Calculated properties

Calculations on Si3Ge (P-4m2) with Mg on 6.25% of the Ge sites (7.5×10²⁰ cm⁻³) (ordered alloy, periodic array of neutral dopants, at the undoped r2SCAN lattice, no spin-orbit coupling) with HSE06 on r²SCAN geometries (remark: not checked against measurements; unreliable, as the coarse k-mesh may polarize the carriers falsely; its carriers are neither clearly free nor bound) yield a total magnetization per dopant atom of 1.03 μ_B, a Mg local moment of 0.03 μ_B and a magnetic moment μ_NN on the neighbors of Mg of 0.22 μ_B.
With r2SCAN meta-GGA, we obtain for β-Ga2O3:Ce (C2/m, [Ce] = 6.3×10²⁰ cm⁻³, on 1.67% of Ga sites) (r2SCAN cell dimensions of the dopant-free crystal, periodic neutral dopants on 6-coordinate sites with O ligands, spin-orbit effects excluded) (remark: not checked against measurements; dopant states pin the Fermi level, so the carrier count is an estimate) a total magnetization per dopant atom of -0.77 μ_B, a Ce local moment of -0.71 μ_B and a magnetic moment μ_NN on the neighbors of Ce of 0.04 μ_B.
With LAK on r²SCAN+rVV10 geometries, we obtain for I-substituted 2H-MoS2 (P63/mmc, 1% of S replaced, N_I = 3.7×10²⁰ cm⁻³) (bulk layered material, ordered neutral dopants, lattice constants fixed at pristine r2SCAN+rVV10 values, SOC neglected) (remark: not checked against measurements; its carriers are neither clearly free nor bound) a total magnetization per dopant atom of 0.98 μ_B, an I local moment of 0.05 μ_B and a magnetic moment μ_NN on the neighbors of I of 0.79 μ_B.
With LAK on r²SCAN geometries, we obtain for GaN (P63mc) with Ca on 2.78% of the Ga sites (1.2×10²¹ cm⁻³) (periodic array of neutral dopants, at the undoped r2SCAN lattice, no spin-orbit coupling) (remark: not checked against measurements; its carriers are neither clearly free nor bound) a total magnetization per dopant atom of 1 μ_B, a Ca local moment of 0.04 μ_B and a magnetic moment μ_NN on the neighbors of Ca of 0.47 μ_B.
Calculations on α-Ga2O3:Ti (R-3c) with Ti_Ga on 6.25% of Ga sites, 2.6×10²¹ cm⁻³ (q = 0 dopants in a periodic supercell, undoped-host r2SCAN lattice parameters, 1 site symmetry, scalar-relativistic) with TASK on r²SCAN geometries (remark: not checked against measurements; another form is close in energy, and other methods may prefer it) yield a total magnetization per dopant atom of 1 μ_B, a Ti local moment of 0.94 μ_B and a magnetic moment μ_NN on the neighbors of Ti of -0.08 μ_B.
Calculations on Ce-doped InGaZnO4 (R3m, 6.25% of Ga sites, 7.7×10²⁰ cm⁻³) (Ga/Zn layer-ordered crystal, periodic neutral dopants, pristine r2SCAN cell, no SOC) with TASK on r²SCAN geometries (remark: not checked against measurements; its carriers are neither clearly free nor bound) yield a total magnetization per dopant atom of 0.86 μ_B, a Ce local moment of 0.64 μ_B and a magnetic moment μ_NN on the neighbors of Ce of -0.05 μ_B.